First-principles data

Crystal & Symmetry & Case & Method & Remark & Result \\
\hline
cesium tin(IV) iodide (Cs2SnI6) & Fm-3m & conduction-band electrons & r²SCAN with spin–orbit coupling & The undoped crystal's own electrons and holes change the coefficient by 10 μV/K or more up to 10¹⁸ per cm³ at 300 K, up to 10¹⁹ at 600 K and up to 10¹⁹ at 900 K, and the second set's often at heavier doping and lower temperature too. Those values hang on the gap, and on giving electrons and holes the same relaxation time. r2SCAN usually makes a gap too narrow. HSE06 gives these bands a gap of 0.64 eV & thermopower at 300 K for a doping level of 1e+18 cm⁻³ -304 μV/K; thermopower at 300 K for a doping level of 1e+19 cm⁻³ -143 μV/K; thermopower at 300 K for a doping level of 1e+20 cm⁻³ -43 μV/K \\
BiAsSe3 & R3m & conduction-band electrons & HSE06 with spin–orbit coupling & - & thermopower at 300 K for a doping level of 1e+18 cm⁻³ -296 μV/K; thermopower at 300 K for a doping level of 1e+19 cm⁻³ -122 μV/K; thermopower at 300 K for a doping level of 1e+20 cm⁻³ -51 μV/K \\
Ba2Pd(AsO4)2 & C2/m & electrons & r²SCAN with spin–orbit coupling & - & thermopower at 300 K for a doping level of 1e+18 cm⁻³ -709 μV/K; thermopower at 300 K for a doping level of 1e+19 cm⁻³ -510 μV/K; thermopower at 300 K for a doping level of 1e+20 cm⁻³ -312 μV/K; thermopower at 300 K for a doping level of 1e+21 cm⁻³ -107 μV/K \\
Al2GaN3 & Cm & conduction-band electrons & HSE06 with spin–orbit coupling & - & thermopower at 300 K for a doping level of 1e+18 cm⁻³ -329 μV/K; thermopower at 300 K for a doping level of 1e+19 cm⁻³ -148 μV/K; thermopower at 300 K for a doping level of 1e+20 cm⁻³ -40 μV/K \\
Ba5As2OS & Cmc21 & electrons & r²SCAN with spin–orbit coupling & The undoped crystal's own electrons and holes change the coefficient by 10 μV/K or more up to 10¹⁸ per cm³ at 900 K, and the second set's often at heavier doping and lower temperature too. Those values hang on the gap, and on giving electrons and holes the same relaxation time. r2SCAN usually makes a gap too narrow. HSE06 gives these bands a gap of 1.12 eV & thermopower at 300 K for a doping level of 1e+18 cm⁻³ -410 μV/K; thermopower at 300 K for a doping level of 1e+19 cm⁻³ -221 μV/K; thermopower at 300 K for a doping level of 1e+20 cm⁻³ -78 μV/K \\
potassium nitrate phase IV & - & valence-band holes & r²SCAN with spin–orbit coupling & The holes are so heavy that they may hop rather than move in bands, which the calculation assumes & thermopower at 300 K for a doping level of 1e+18 cm⁻³ 805 μV/K; thermopower at 300 K for a doping level of 1e+19 cm⁻³ 607 μV/K; thermopower at 300 K for a doping level of 1e+20 cm⁻³ 408 μV/K; thermopower at 300 K for a doping level of 1e+21 cm⁻³ 213 μV/K \\
zinc silicate phase III & - & valence-band holes & HSE06 with spin–orbit coupling & - & thermopower at 300 K for a doping level of 1e+18 cm⁻³ 606 μV/K; thermopower at 300 K for a doping level of 1e+19 cm⁻³ 409 μV/K; thermopower at 300 K for a doping level of 1e+20 cm⁻³ 227 μV/K; thermopower at 300 K for a doping level of 1e+21 cm⁻³ 112 μV/K \\
AlAgTeS & I212121 & valence-band holes & r²SCAN with spin–orbit coupling & - & thermopower at 300 K for a doping level of 1e+18 cm⁻³ 455 μV/K; thermopower at 300 K for a doping level of 1e+19 cm⁻³ 265 μV/K; thermopower at 300 K for a doping level of 1e+20 cm⁻³ 132 μV/K; thermopower at 300 K for a doping level of 1e+21 cm⁻³ 90 μV/K \\
Ca2TiO4 & I4/mmm & holes & HSE06 with spin–orbit coupling & - & thermopower at 300 K for a doping level of 1e+18 cm⁻³ 621 μV/K; thermopower at 300 K for a doping level of 1e+19 cm⁻³ 424 μV/K; thermopower at 300 K for a doping level of 1e+20 cm⁻³ 233 μV/K; thermopower at 300 K for a doping level of 1e+21 cm⁻³ 84 μV/K \\
barium tantalum oxynitride (BaTaO2N) & P4/mmm & valence-band holes & HSE06 with spin–orbit coupling & - & thermopower at 300 K for a doping level of 1e+18 cm⁻³ 451 μV/K; thermopower at 300 K for a doping level of 1e+19 cm⁻³ 264 μV/K; thermopower at 300 K for a doping level of 1e+20 cm⁻³ 133 μV/K; thermopower at 300 K for a doping level of 1e+21 cm⁻³ 88 μV/K \\
ordered Ga0.25Al0.75N & P-43m & valence-band holes & r²SCAN with spin–orbit coupling & - & thermopower at 300 K for a doping level of 1e+18 cm⁻³ 729 μV/K; thermopower at 300 K for a doping level of 1e+19 cm⁻³ 531 μV/K; thermopower at 300 K for a doping level of 1e+20 cm⁻³ 333 μV/K; thermopower at 300 K for a doping level of 1e+21 cm⁻³ 144 μV/K \\
CdSe & Fm-3m & electrons & HSE06 with spin–orbit coupling & - & thermopower at 300 K for a doping level of 1e+18 cm⁻³ -368 μV/K; thermopower at 300 K for a doping level of 1e+19 cm⁻³ -189 μV/K; thermopower at 300 K for a doping level of 1e+20 cm⁻³ -56 μV/K \\
CoAsO4 & I41md & conduction-band electrons & HSE06 with spin–orbit coupling & - & thermopower at 300 K for a doping level of 1e+18 cm⁻³ -394 μV/K; thermopower at 300 K for a doping level of 1e+19 cm⁻³ -203 μV/K; thermopower at 300 K for a doping level of 1e+20 cm⁻³ -63 μV/K; thermopower at 300 K for a doping level of 1e+21 cm⁻³ -59 μV/K \\
alpha-cristobalite SiO2 & P41212 & holes & HSE06 with spin–orbit coupling & - & thermopower at 300 K for a doping level of 1e+18 cm⁻³ 595 μV/K; thermopower at 300 K for a doping level of 1e+19 cm⁻³ 398 μV/K; thermopower at 300 K for a doping level of 1e+20 cm⁻³ 216 μV/K; thermopower at 300 K for a doping level of 1e+21 cm⁻³ 119 μV/K \\
ZnCa3O4 & Cmmm & valence-band holes & HSE06 with spin–orbit coupling & - & thermopower at 300 K for a doping level of 1e+18 cm⁻³ 695 μV/K; thermopower at 300 K for a doping level of 1e+19 cm⁻³ 498 μV/K; thermopower at 300 K for a doping level of 1e+20 cm⁻³ 304 μV/K; thermopower at 300 K for a doping level of 1e+21 cm⁻³ 149 μV/K \\
barium nitridoborate (Ba3B2N4) & P212121 & valence-band holes & HSE06 with spin–orbit coupling & The holes are so heavy that they may hop rather than move in bands, which the calculation assumes & thermopower at 300 K for a doping level of 1e+18 cm⁻³ 747 μV/K; thermopower at 300 K for a doping level of 1e+19 cm⁻³ 548 μV/K; thermopower at 300 K for a doping level of 1e+20 cm⁻³ 351 μV/K; thermopower at 300 K for a doping level of 1e+21 cm⁻³ 156 μV/K \\